Calculated properties

[HISS] near-interface V_O–H complex for SiO2 on polar-face 4H-SiC, 0.7 Å into the amorphous SiO2 from interface 2, the C face, (000-1), of 4H-SiC against SiO2 (remark: one site in one model; the same calculation in HSE06 missed its lab check): ε(+1/0) − E_VBM, 4H-SiC = 1.73 eV, ε(0/-1) − E_VBM, 4H-SiC = 3.14 eV
[TASK] C vacancy near the Al2O3/4H-SiC(0001) interface, 1.4 Å into the 4H-SiC from interface 1, the Si face, (0001), of 4H-SiC against Al2O3, at a site bonded to 4 Si (remark: one site in one model; a metastable level in HSE06; the defect moves or rebonds away from this site; not converged with the cell's size; the same calculation in HSE06 missed its lab check): ε(+4/+3) − E_VBM, 4H-SiC = 0.03 eV